DFT results

ordered Mg0.25Zn0.75Se (space group P-43m), phosphorus dopant on a magnesium site, an ordered alloy, with the pure elements as reservoirs / r2SCAN with HSE06 band edges (remark: not checked against measurements) / formation energy with Fermi level in mid gap 4.70 eV / most stable charge with Fermi level in mid gap 1 e
the aqueous cleavage of the Si-N bond of Si(NH2)2(OH)-NH2 (a cluster model of silicon nitride) by H2PO4⁻, 3 further explicit waters, etchant at 1 mol/L, associative path / ωB97M-V/SMD//B3LYP-D4 (remark: this method missed its lab check; ωB97M-V's Si-N barriers are far below those from measured etch rates) / Gibbs energy barrier at 25 °C (largest rise from the reactants or any minimum reached first) 26.0 kJ/mol / log10 of the Eyring rate per bond in s⁻¹ (25 °C, 1 mol/L of etchant) 8.2 / log10 of the second-order Eyring rate constant per bond in L mol⁻¹ s⁻¹ (25 °C, dilute limit) 8.2
the aqueous cleavage of the B-N bond of B(NH2)2-NHB(NH2)2 (a cluster model of boron nitride) by H3PO4, 3 further explicit waters, etchant at 1 mol/L, associative path / ωB97M-V/SMD//B3LYP-D4 (remark: this method missed its lab check) / electronic energy of the third intermediate relative to the separated reactants (adduct) -119.7 kJ/mol / electronic energy of the fourth transition state relative to the separated reactants (B-N breaks) -84.4 kJ/mol / electronic energy of the product complex relative to the separated reactants -183.3 kJ/mol
SiC (space group F-43m), in biaxial tension in (100), equal strains in the plane, free along its normal / DFT-r2SCAN / strain normal to the plane (at 24% biaxial strain) -18.0 % / strain normal to the plane (at 26% biaxial strain) -19.6 % / strain normal to the plane (at 28% biaxial strain) -21.8 % / strain normal to the plane (at 30% biaxial strain) -24.1 % / strain normal to the plane (at 32% biaxial strain) -38.3 %
free-standing fluorite (Fm-3m) CeO2(110) slab with 8 cation layers, with 1 × (3 O replaced by 2 N) on each face per 42 Å² cell / r2SCAN+rVV10 (remark: not checked against measurements; the k-mesh can miss a band edge) / ionisation energy (mean of both faces) 4.37 eV / electron affinity (mean of both faces) 2.65 eV / calculated band gap (counting any surface states) 1.7 eV
the reaction PFO* → PO* + F* on Rh(100) / optB88-vdW//rev-vdW-DF2 (remark: the same calculation in rev-vdW-DF2 missed its lab check) / activation barrier from the adsorbed reactant 0.97 eV
reaction Hf(NH3)Cp2* → Hf(NH3)(Cp)* + (Cp)* on Hf/N-terminated HfN(100) / RPBE//rev-vdW-DF2 (remark: this method puts whole depositions too far uphill) / reaction energy (each species adsorbed separately) -0.28 eV
HfZrO4 (space group Pc), Sc on Hf's site next to a vacancy of O, on the O site with 2 Hf + 2 Zr neighbours at a mean 2.19 Å, net spin 1 μB at charge -2 and 0 μB at charge -3, in a metastable form at charge -3 / HISS (remark: the pair isn't bound at some charges; the host itself traps this carrier about as well; this method missed its lab check) / transition level above valence band (-2/-3) 6.31 eV / transition level below conduction band (-2/-3) 0.19 eV